Calculated properties

clean (100)-oriented TiC surface, reaction MoOCl4 → MoCl4* + O*, slab cell with a surface area of 1.21 nm² | rev-vdW-DF2//r2SCAN+rVV10 (remark: not checked against measurements) | reaction energy (from the separated reactants to the adsorbed products, with the surface annealed) -3.98 eV
amorphous MoO3 with 4.1 OH/nm² (model of the native oxide on Mo), reaction O-H* + HfCl4 → O-HfCl3* + HCl at a full inhibitor layer of pyridine (bound by pyridine → C5H4N* + H*; 2.0 per nm²), less one molecule per cell,, slab cell with a surface area of 1.46 nm² | HSE06-D3(BJ)//r2SCAN+rVV10 (remark: not checked against measurements; one patch of a glass that a learned potential made) | reaction energy (from the separated reactants to the separated products) -0.72 eV
bare W(110), reaction WOCl4 → WOCl3* + Cl* at a full inhibitor layer of aniline (bound by aniline → C6H6N* + ½ H2; 2.7 per nm²), 1.48 nm² cell | rev-vdW-DF2//r2SCAN+rVV10 (remark: not checked against measurements) | reaction energy (from the separated reactants to the adsorbed products) -1.76 eV
amorphous Al2O3 with 7.2 × 10¹⁴ F atoms/cm², reaction Ru(tmm)(CO)3 → Ru(tmm)(CO)2* + CO (Ru(tmm)(CO)3 = tricarbonyl(trimethylenemethane)ruthenium) at a full inhibitor layer of aniline (bound by aniline → aniline*; 0.9 per nm²), slab cell with a surface area of 1.11 nm² | optB88-vdW//r2SCAN+rVV10 (remark: not checked against measurements; one patch of a glass that a learned potential made; the slab has a lower form) | reaction energy (from the separated reactants to the adsorbed products) 0.68 eV | reaction energy (from the separated reactants to the separated products) 0.96 eV
amorphous HfO2 with 6.7 OH per nm², reaction [C6H5O3P]H* + Hf(NMe2)4 → [C6H5O3P]Hf(NMe2)3* + HNMe2 (Hf(NMe2)4 = tetrakis(dimethylamido)hafnium) at a full inhibitor layer of phenylphosphonic acid (bound by PhPO3H2 + OH* → PC6H5O3* + H* + H2O; 3.3 per nm²), less one molecule per cell,, 1.19 nm² cell | rev-vdW-DF2//r2SCAN+rVV10 (remark: not checked against measurements; one patch of a glass that a learned potential made; the reference layer relaxed to a lower form) | reaction energy (from the separated reactants to the adsorbed products) -1.65 eV | reaction energy (from the separated reactants to the separated products) -1.65 eV
amorphous SiO2 with 4.1 OH/nm², reaction O-[C5H10F3Si]* + Ru(EtCp)2 → O-Ru(EtCp)* + [C5H10F3Si]EtCp (Ru(EtCp)2 = bis(ethylcyclopentadienyl)ruthenium) at a full inhibitor layer of (dimethylamino)dimethyl(3,3,3-trifluoropropyl)silane (bound by SiMe2(C2H4CF3)(NMe2) + H* → SiC5H10F3* + C2H7N; 2.1 per nm²), less one molecule per cell,, slab cell with a surface area of 1.45 nm² | HSE06-D3(BJ)//r2SCAN+rVV10 (remark: not checked against measurements; one patch of a glass that a learned potential made; the slab has a lower form) | reaction energy (from the separated reactants to the adsorbed products) 2.10 eV
bare WC(0001), ending in W, reaction HfCp(NMe2)3 → C11H22HfN3* + H* (by C-H scission; HfCp(NMe2)3 = (cyclopentadienyl)tris(dimethylamido)hafnium), 0.88 nm² cell | rev-vdW-DF2//r2SCAN+rVV10 (remark: not checked against measurements) | reaction energy (from the separated reactants to the adsorbed products) -4.55 eV
bare Ru(0001), reaction HfCl4 → HfCl3* + Cl* at a full inhibitor layer of acetone (bound by acetone → C3H5O* + ½ H2; 4.4 per nm²), 1.57 nm² cell | r2SCAN+rVV10 (remark: not checked against measurements; the inhibitors move aside, over an unknown barrier) | reaction energy (from the separated reactants to the adsorbed products) -1.46 eV
bare Co(0001), reaction Ru(EtCp)2 → Ru(EtCp)* + EtCp* (Ru(EtCp)2 = bis(ethylcyclopentadienyl)ruthenium) at a full inhibitor layer of trimethoxy(propyl)silane (bound by Si(nPr)(OMe)3 → SiC6H15O3* + ½ H2; 1.4 per nm²), less one molecule per cell,, 1.47 nm² cell | optB88-vdW//r2SCAN+rVV10 (remark: not checked against measurements) | reaction energy (from the separated reactants to the adsorbed products) -1.82 eV
distorted bare cubic TaN(100) surface, reaction Mo(C6H6)2 → Mo(C6H6)* + C6H6*, slab cell with a surface area of 1.54 nm² | rev-vdW-DF2//r2SCAN+rVV10 (remark: not checked against measurements; a structure isn't fully relaxed; its electronic state is in doubt; the ideal slab's distortion is peculiar to this cell) | reaction energy (from the separated reactants to the adsorbed products) -3.59 eV
H/O/TiN(111) with a full O layer on the next-layer N sites and an H:O ratio of 1:3, H sitting on O, reaction O-H* + MoO2(acac)2 → O-MoO2(acac)* + Hacac (MoO2(acac)2 = bis(acetylacetonato)dioxomolybdenum), slab cell with a surface area of 1.62 nm² | RPBE//r2SCAN+rVV10 (remark: not checked against measurements; a structure isn't fully relaxed; other bonds change too) | reaction energy (from the separated reactants to the adsorbed products) 1.12 eV | desorption energy of the gaseous product -0.60 eV
AlN(0001), with NH2 on three in four of the top Al atoms and NH3 on the rest, carrying the product of Ru(PhEt)(Et-chd) → Ru(PhEt)* + Et-chd, reaction Ru(PhEt)* + H2 → RuH(PhEt·H)*, 1.00 nm² cell | rev-vdW-DF2//r2SCAN+rVV10 (remark: not checked against measurements; a structure isn't fully relaxed; the path runs on past a lower product; the polar slab has an unscreened field; the precursor's own reaction is doubtful) | reaction energy (from the separated reactants to the adsorbed products) -0.24 eV
bare (110) face of tantalum, reaction Hf(NMe2)4 → HfC6H18N3* + C2H5N* + H* (in which further bonds part too; Hf(NMe2)4 = tetrakis(dimethylamido)hafnium), slab cell with a surface area of 1.23 nm² | r2SCAN+rVV10 (remark: not checked against measurements) | reaction energy (from the separated reactants to the adsorbed products) -5.51 eV
hydroxylated m-ZrO2(-111) with 4.5 bridging OH/nm², reaction Ru(acac)2(CO)2 → RuC12H14O6* (in which its C bonds to the surface's O; Ru(acac)2(CO)2 = bis(acetylacetonato)dicarbonylruthenium), slab cell with a surface area of 1.33 nm² | r2SCAN+rVV10 (remark: not checked against measurements) | reaction energy (from the separated reactants to the adsorbed products) -1.69 eV
Cl-covered Si0.5Ge0.5(100)-(2×1) in which both atoms of every dimer carry one Cl each, reaction Cl* + SiH3Cl → H* + SiH2Cl2, slab cell with a surface area of 1.22 nm² | rev-vdW-DF2//r2SCAN+rVV10 (remark: not checked against measurements; one random arrangement of the alloy) | reaction energy (from the separated reactants to the adsorbed products) -0.08 eV | reaction energy (from the separated reactants to the separated products) -0.08 eV | desorption energy of the gaseous product 0.00 eV
bare (111) face of copper, reaction HfI4 → HfI3* + I* at a full inhibitor layer of butylphosphonic acid (bound by BuPO3H2 → PC4H10O3* + ½ H2; 5.4 per nm²), slab cell with a surface area of 1.48 nm² | rev-vdW-DF2//r2SCAN+rVV10 (remark: not checked against measurements; a product has no bond to the surface, and might desorb; a surface atom is drawn up, over an unknown barrier; includes a rearrangement of the surface; the inhibitors move aside, over an unknown barrier) | reaction energy (from the separated reactants to the adsorbed products) -0.53 eV
adsorbate-free Ge(100) with p(2×2) dimer buckling, reaction PH2(tBu) → PH2* + tBu* (PH2(tBu) = (tert-butyl)phosphine), slab cell with a surface area of 1.28 nm² | rev-vdW-DF2//r2SCAN+rVV10 (remark: not checked against measurements) | reaction energy (from the separated reactants to the adsorbed products) -1.33 eV
(0001)-oriented hexagonal La2O3 with a hydroxyl-terminated surface carrying 10.0 OH sites per nm², reaction MoO2Cl2 → MoO2Cl* + Cl* at a full inhibitor layer of butanethiol (bound by BuSH + OH* → C4H9S* + H2O; 5.8 per nm²), slab cell with a surface area of 1.20 nm² | rev-vdW-DF2//r2SCAN+rVV10 (remark: not checked against measurements; includes a rearrangement of the surface; other bonds change too; the slab has a lower form; the surface has many forms, and lower ones may exist) | reaction energy (from the separated reactants to the adsorbed products) 1.21 eV
hydroxylated (0001) face of hexagonal wurtzite ZnO with OH in bridging positions at 5.6 groups per nm², reaction [C6H6N]* + Hf(NMe2)4 → NMe2* + [C6H6N]Hf(NMe2)3 (Hf(NMe2)4 = tetrakis(dimethylamido)hafnium) at a full inhibitor layer of aniline (bound by aniline + OH* → C6H6N* + H2O; 4.9 per nm²), less one molecule per cell,, slab cell with a surface area of 1.44 nm² | r2SCAN+rVV10 (remark: not checked against measurements; a surface atom is drawn up, over an unknown barrier; in the adsorbed product the ligand only bridges to the surface; other bonds change too; the polar slab has an unscreened field) | reaction energy (from the separated reactants to the adsorbed products) 1.40 eV
bare (110) face of molybdenum, reaction Ru(cymene)(chd) → C16H21Ru* + H* (by C-H scission; Ru(cymene)(chd) = (1,3-cyclohexadiene)(p-cymene)ruthenium), slab cell with a surface area of 1.12 nm² | rev-vdW-DF2//r2SCAN+rVV10 (remark: not checked against measurements) | reaction energy (from the separated reactants to the adsorbed products) -3.46 eV
Si(100)-(2×1), with one H on each dimer atom, carrying the product of Si-H* + Ru(EtCp)(dmpd) → Si-Ru(EtCp)* + Hdmpd, reaction Ru(EtCp)* + H2 → RuH* + EtCpH, slab cell with a surface area of 1.18 nm² | HSE06-D3(BJ)//r2SCAN+rVV10 (remark: not checked against measurements; other bonds change too; the reference surface relaxed to a lower form) | reaction energy (from the separated reactants to the adsorbed products) -1.06 eV | reaction energy (from the separated reactants to the separated products) 1.26 eV | desorption energy of the gaseous product 2.32 eV
OH-terminated 4H-SiC(0001) (one OH per surface Si atom), reaction O-H* + Ru(PhEt)(Et-chd) → O-Ru(Et-chd)(PhEt·H)* (Ru(PhEt)(Et-chd) = (1-ethyl-1,4-cyclohexadiene)(ethylbenzene)ruthenium), slab cell with a surface area of 0.98 nm² | HSE06-D3(BJ)//r2SCAN+rVV10 (remark: not checked against measurements; on the hexagonally stacked one of this polytype's two terraces) | reaction energy (from the separated reactants to the adsorbed products) 0.80 eV
amorphous WO3 with 4.1 OH per nm² (a model of tungsten's native oxide), carrying the product of Mo(C6H6)2 → Mo(C6H6)* + C6H6, reaction Mo(C6H6)* + H2 → MoH(C6H6)* + H* (with that H on an atom that held the fragment), slab cell with a surface area of 1.46 nm² | rev-vdW-DF2//r2SCAN+rVV10 (remark: not checked against measurements; one patch of a glass that a learned potential made; the precursor's own reaction is doubtful) | reaction energy (from the separated reactants to the adsorbed products) 0.24 eV
disordered RuO2 adlayer on Ru(0001) with surface OH coverage of 3.8 per nm² (model of native RuOx on Ru), reaction C2H3O2* + H2O → AcOH + OH* at a full inhibitor layer of acetic acid (bound by AcOH + OH* → C2H3O2* + H2O; 3.8 per nm²), slab cell with a surface area of 1.57 nm² | optB88-vdW//r2SCAN+rVV10 (remark: r2SCAN+rVV10 missed its lab check on layers' densities and losses; a structure isn't fully relaxed; its electronic state is in doubt; one patch of a glass that a learned potential made; other bonds change too) | reaction energy (from the separated reactants to the adsorbed products) 0.00 eV | desorption energy of the gaseous product 1.00 eV